Simulation summary

## WNbS2Se2 (P-6m2)
GFN1-xTB (tight binding) results
volume: 17 Å^3/atom

## CoPd3Ni4 (P4/mmm)
DFT-PBEsol results
volume: 12 Å^3/atom